First-principles data

Crystal & Space group & System & Method & Result & measured \\
\hline
Mo$_2$HfSrP$_6$ & Pma2 & (001) biaxial strain, ε$_∥$ = +1.5%, ε$_⊥$ = 0 & PET-OMAD-S (machine-learned potential) & energy relative to the unstrained cell 6.070 meV/atom; mean in-plane stress, positive in tension 3.639 GPa & - \\
ordered Hf$_{0.25}$Zr$_{0.25}$Ti$_{0.5}$Si & Pm & - & PET-OMAD-S (machine-learned potential) & volume 16 Å³/atom & - \\
ordered Cd$_{0.5}$Zn$_{0.5}$Te & P3m1 & - & HSE06@PBE & theoretical smallest direct gap 1.478 eV & - \\
VInC$_2$ & R3m & +4.5% biaxial strain parallel to (11$\bar{2}$0) & DFT (PBEsol) & volume 14 Å³/atom & - \\
ordered PtNiGe$_{0.5}$Si$_{1.5}$ & Pm & +1.6% biaxial strain parallel to (001) & DFT (PBEsol) & volume 14 Å³/atom & - \\
GeS & - & sheet, -1.2% biaxial strain in its plane & HSE06@PBE & electron affinity 2.9 eV & - \\
ordered In$_{0.25}$Ga$_{0.25}$Al$_{0.5}$P & Cm & -3% biaxial strain parallel to (001) & DFT (LDA) & theoretical smallest direct gap 1.417 eV & - \\
wurtzite BeO & P63mc & -3% uniaxial strain along [0001] & SevenNet-l3i5 (machine-learned potential) & energy relative to the unstrained cell 8.752 meV/atom; uniaxial stress, positive in tension -13.31 GPa & - \\
TiP-type hafnium monophosphide & - & - & DFT (PBEsol) & volume 18 Å³/atom & - \\
Zr$_2$LaKO$_6$ & P4/mmm & - & MACE-MPA-0 (machine-learned potential) & lowest optical phonon at the zone centre (negative if imaginary) -95.97 cm⁻¹ & - \\
Bi$_2$PbSe$_4$ & - & two-dimensional (2D) nanosheet, +3% in-plane uniaxial strain perpendicular to the shortest lattice vector, other dimensions fixed & DFT (r2SCAN) & electron affinity 5.2 eV & - \\
cubic tungstic oxide & - & -1% biaxial strain parallel to (110) & DFT (PBEsol) & theoretical smallest direct gap 1.475 eV & unstrained WO3 (P21/c): smallest direct gap 3.5 eV (direct optical gap, photoelectrochemical) \\